Within MACE-MPA-0 (machine-learned potential), a (0 1 0)-oriented surface of Ti₂HfSe [Cmcm] (14.6 Å thick film) is found to have a surface energy σ of 1.55 J/m^2.
A (1 0 0)-oriented surface of ZnAuNi₂ [I-4m2] (3.7 Å thick film) was studied in r2SCAN (remark: doubtful: it includes the strain energy of another functional's geometry), where its surface energy σ equals 1.58 J/m^2.
A (1 1 0)-oriented surface of In₄AgMg₅ [P4/mmm] (4.6 Å thick film) was studied in PET-OMat-S (machine-learned potential), where its surface energy σ equals 0.55 J/m^2.
A (11-20)-oriented surface of BiCdSb [P3m1] (12.8 Å thick film) was studied in r2SCAN (remark: doubtful: it includes the strain energy of another functional's geometry), where its surface energy σ equals 0.37 J/m^2.
Within rMS-RPBEl, a (11-20)-oriented surface of Nb₃ZrC₃ [R3m] (7.9 Å thick film) (remark: doubtful: it includes the strain energy of another functional's geometry) is found to have a surface energy σ of 2.80 J/m^2.
A (1 1 0)-oriented surface of Ga₄Co₅Mn [P4/mmm] (8.0 Å thick film) was studied in BEEF-vdW (remark: doubtful: it includes the strain energy of another functional's geometry), where its surface energy σ equals 1.61 J/m^2.
Within PET-MAD-S 1.6 (machine-learned potential), a (11-20)-oriented surface of PtMg₂Sr [R3m] (6.9 Å thick film) is found to have a surface energy σ of 0.75 J/m^2.
The (101) surface of Ag4Sn [I4/m] (10.6 Å film) was studied in r2SCAN, where its surface energy σ equals 0.85 J/m^2.
Within N12, a (0 1 0)-oriented surface of TiNiSi-type NiMnGe (3.6 Å thick film) (remark: doubtful: it includes the strain energy of another functional's geometry) is found to have a surface energy σ of 2.03 J/m^2.
Within LDA, a (1 0 0)-oriented surface of K₃OBr [P4/mbm] (7.3 Å thick film) (remark: doubtful: it includes the strain energy of another functional's geometry) is found to have a surface energy σ of 0.29 J/m^2.
Within MACE-MPA-0 (machine-learned potential), the (10-10) surface of CdO [P63/m] (12.3 Å film) is found to have a surface energy σ of 0.69 J/m^2. In the lab, CdO (Fm-3m) shows a mean surface energy of 0.5 J/m² (rough surface enthalpy from heat of dissolution of powder, heat of solution calorimetry).
Within SG4, a (1 1 0)-oriented surface of CoRu₃WSi₅ [P4mm] (8.2 Å thick film) (remark: doubtful: it includes the strain energy of another functional's geometry) is found to have a surface energy σ of 1.83 J/m^2.
A (11-20)-oriented surface of NiZr₂P₂ [P6₃/mmc] (5.6 Å thick film) was studied in PBEsol, where its surface energy σ equals 2.23 J/m^2.
A (1 1 1)-oriented surface of Cu3Au-type Mn₃Sb (8.7 Å thick film) was studied in r2SCAN, where its surface energy σ equals 1.28 J/m^2.
A (0 1 0)-oriented surface of In₃Mg₂Ca₃ [Immm] (7.4 Å thick film) was studied in r²SCAN+D3(BJ)-ATM (remark: doubtful: it includes the strain energy of another functional's geometry), where its surface energy σ equals 0.77 J/m^2.
A (1 0 1)-oriented surface of Al₂SrTe₄ [P4/nbm] (7.7 Å thick film) was studied in BLYP (remark: doubtful: it includes the strain energy of another functional's geometry), where its surface energy σ equals 0.28 J/m^2.